r2SCAN meta-GGA gives the (20-1) surface of K2MoO4 (C2/m) (ending in K over O, from the bulk band edges) an ionisation energy of 5.10 eV.
HSE06 hybrid DFT gives the (1 1 -1) surface of BaGa<sub>2</sub>Si<sub>2</sub>O<sub>8</sub> (C2/c) (GaSi termination above 2 O, from the bulk band edges) an ionisation energy of 8.04 eV.
r²SCAN+U+rVV10 gives the (001) surface of MnMo2F12 (P-1) (ending in F over F and F, from the bulk band edges) an ionisation energy of 7.71 eV.
r2SCAN meta-GGA gives the (1 0 0) surface of Ba<sub>3</sub>Y<sub>2</sub>Cu<sub>2</sub>PtO<sub>10</sub> (C2/m) (YO<sub>2</sub> termination above O, from the bulk band edges) an ionisation energy of 3.52 eV.
HSE06 hybrid DFT gives the (0 1 0) surface of barium zincate (Cmcm) (O termination above Ba, from the bulk band edges) an ionisation energy of 5.67 eV.
HSE06 hybrid DFT gives the (1 0 0) surface of alpha-Hg<sub>3</sub>S<sub>2</sub>Cl<sub>2</sub> (a half layer of Cl termination above a half layer of Hg, a half layer of Cl and Hg, from the bulk band edges) an ionisation energy of 7.69 eV.
r2SCAN meta-GGA gives the (0 0 1) surface of CaAgVO<sub>4</sub> (Pnma) (a half layer of O termination above a half layer of O, Ag, V, 2 O, Ca, Ca, 2 O, V, Ag and 2 O, from the bulk band edges) an ionisation energy of 6.54 eV.
r²SCAN+rVV10 predicts that the (10-10) surface of Ag<sub>3</sub>BiTe<sub>3</sub> (R-3) (Ag<sub>3</sub>BiTe<sub>3</sub> termination above Ag<sub>3</sub>BiTe<sub>3</sub>, from the bulk band edges) has an ionisation energy of 5.14 eV.
r²SCAN+rVV10 predicts that the (1 0 0) surface of Ca<sub>5</sub>Sn<sub>2</sub>As<sub>6</sub> (Pbam) (a half layer of Ca termination above As, from the bulk band edges) has an ionisation energy of 3.25 eV.
r2SCAN meta-GGA predicts that the (1 1 1) surface of barium yttrium oxide (Fd-3m) (a half layer of Y termination above Ba, from the bulk band edges) has an ionisation energy of 2.16 eV.
HSE06 hybrid DFT predicts that the (1 0 0) surface of luzonite-type InGa<sub>3</sub>As<sub>4</sub> (a half layer of Ga termination above 2 As, from the bulk band edges) has an ionisation energy of 5.00 eV.
r2SCAN meta-GGA gives the (0 1 0) surface of Ca<sub>2</sub>Ru<sub>2</sub>O<sub>7</sub> (Ima2) (a half layer of O termination above a half layer of Ca<sub>2</sub>Ru<sub>2</sub>, a half layer of O and O, from the bulk band edges) an ionisation energy of 5.55 eV.
HSE06 hybrid DFT predicts that the (001) surface of Mg4Te3Se (P-4m2) (ending in half a plane of Mg over Te, Mg and Se, from the bulk band edges) has an ionisation energy of 7.33 eV.
r2SCAN meta-GGA gives the (110) surface of Ba7SrTi8O24 (I4mm) (ending in half a plane of O over Ba3SrTi4O4, from the bulk band edges) an ionisation energy of 6.21 eV.
HSE06 hybrid DFT predicts that the (1 0 0) surface of PdTe<sub>2</sub>O<sub>5</sub> (C2/c) (Te termination above 2 O, from the bulk band edges) has an ionisation energy of 5.78 eV.
HSE06 hybrid DFT predicts that the (0001) surface of yttrium oxycyanamide (P-3m1) (O termination above Y, from the bulk band edges) has an ionisation energy of 6.78 eV.